Computed values

Compound, Space group, System, Theory, Remark, Result
TiB2, P6/mmm, "Cd on Ti's site, rich limits set by the pure elements or spontaneous vacancies, ignoring other compounds", RPBE on r2SCAN geometries, not checked against measurements; may not be converged with the cell's size, "solution energy (Ti-rich, Cd from bulk Cd) 6.69 eV; solution energy (B-rich, Cd from bulk Cd) 3.58 eV"
tetragonal IrO2, P4_2/mnm, "point defect Sb(Ir), rich limits set by the pure elements or spontaneous vacancies, ignoring other compounds", PBEsol on r2SCAN geometries, not checked against measurements, "solution energy (Ir-rich, Sb from bulk Sb) -1.04 eV; solution energy (O-rich, Sb from bulk Sb) -3.69 eV"
W, Pm-3n, "Ca on W's site, the lowest of the inequivalent sites", RPBE on r2SCAN geometries, not checked against measurements, solution energy (against bulk Ca) 3.86 eV